r²SCAN predicts that YMoN₃ (yttrium molybdenum nitride) (space group Cmcm, orthorhombic) has an occupation n_4d per Y atom of 1.3, an Y 4d-band center vs. VBM (occupied states) of -3.46 eV, an occupation n_4d per Mo atom of 3.8, a Mo 4d-band center vs. VBM (occupied states) of -4.41 eV, an occupation n_2p per N atom of 4.0 and a N 2p-band center vs. VBM (occupied states) of -3.06 eV.

r²SCAN gives K2TlYF6 (space group R3) an occupation n_3p per K atom of 6.0, a K 3p-band center vs. VBM (occupied states) of -10.84 eV, an occupation n_6s per Tl atom of 1.9, a Tl 6s-band center vs. VBM (occupied states) of -1.83 eV, an occupation n_6p per Tl atom of 0.4 and a Tl 6p-band center vs. VBM (occupied states) of -2.62 eV.

r²SCAN predicts that Ca₄Al₃Sn intermetallic (space group Pmm2, orthorhombic) has an occupation n_3p per Al atom of 2.9, an occupied Al 3p band centre relative to EF of -1.59 eV, an occupation n_5s per Sn atom of 1.5, an occupied Sn 5s band centre relative to EF of -7.34 eV, an occupation n_5p per Sn atom of 3.7 and an occupied Sn 5p band centre relative to EF of -2.01 eV.

r2SCAN+rVV10 gives C12H12AgK5N2O22S4 (space group P-1) an occupation n_3p per K atom of 6.0, a K 3p-band center vs. VBM (occupied states) of -11.61 eV, an occupation n_4d per Ag atom of 9.9, an Ag 4d-band center vs. VBM (occupied states) of -1.40 eV, an occupation n_2p per C atom of 2.7 and a C 2p-band center vs. VBM (occupied states) of -5.10 eV.

r²SCAN gives Ca₂FeIr₄Si₃ (calcium iron iridium silicide) (space group P4̄m2, tetragonal) an occupation n_3d per Fe atom of 6.6, an occupied Fe 3d band centre relative to EF of -3.53 eV, an occupation n_5d per Ir atom of 8.3, an occupied Ir 5d band centre relative to EF of -3.34 eV, an occupation n_3p per Si atom of 3.0 and an occupied Si 3p band centre relative to EF of -4.27 eV.

r²SCAN gives YSeF (space group P63/mmc) an occupation n_4d per Y atom of 1.4, an Y 4d-band center vs. VBM (occupied states) of -3.37 eV, an occupation n_4p per Se atom of 4.8, a Se 4p-band center vs. VBM (occupied states) of -1.79 eV, an occupation n_2p per F atom of 5.6 and a F 2p-band center vs. VBM (occupied states) of -5.02 eV.

r²SCAN gives LiThAlSi₂ (lithium thorium aluminum silicide) (space group I4̄m2, tetragonal) an occupation n_6d per Th atom of 3.0, an occupied Th 6d band centre relative to EF of -2.84 eV, an occupation n_5f per Th atom of 0.5, an occupied Th 5f band centre relative to EF of -1.64 eV, an occupation n_3p per Al atom of 2.1 and an occupied Al 3p band centre relative to EF of -4.14 eV.

r²SCAN predicts that MgZr₂ intermetallic (space group R3̄m, rhombohedral) has an occupation n_4d per Zr atom of 3.2 and an occupied Zr 4d band centre relative to EF of -1.50 eV.